Calculated properties

optB88-vdW//rev-vdW-DF2 gives Al(dmap)I2 adsorbed on Al/Ni-terminated NiAl(110) (dmap: 1-dimethylamino-2-propoxide) (remark: the same calculation in rev-vdW-DF2 missed its lab check; a bond is so stretched that an adsorbate may be little more than its pieces; some starts fell apart, so it may be short-lived) an adsorption energy (negative values indicate binding) of -1.76 eV and a formation energy (against Al(s), CH4(g), H2O(g), NH3(g), HI(g) and H2(g)) of -1.31 eV.